DFT results

We ran r²SCAN on a dilute Rh solute in Zr15RhSi16 [C2] (remark: with the Rh on Si) and found that its dopant solution energy is -0.64 eV, its enthalpy of solution of the dopant at saturation is 0.88 eV, its solute misfit volume ΔV is 5.6 Å^3 and its solute-vacancy binding energy is -0.48 eV. When α-AgSbS2(1 0 2) surface [C2/c] (against: InP) is calculated with r2SCAN+rVV10, the ionisation energy I at the semilocal level is 5.63 eV and the electron affinity Eea calculated with a semilocal XC functional is 4.15 eV.